First-principles data

Crystal  Space group  Case  Theory  Result
4H-SiC  P63mc  Ga on Si's site next to S on C's site, 4H polytype, charge +1, Cs symmetry  r²SCAN  average S–Si bond length over 3 bonds to the defect S 2.153 angstrom; total magnetic moment (spin contribution) 0 μB
diamond cubic Si  Fd-3m  S on Si's site next to Sb on Si's site, charge +1, C3v symmetry  RPBE at r2SCAN's lattice  mean S–Si distance over 3 neighbors of the defect S atom in a 64-site cell with one k-point 2.302 angstrom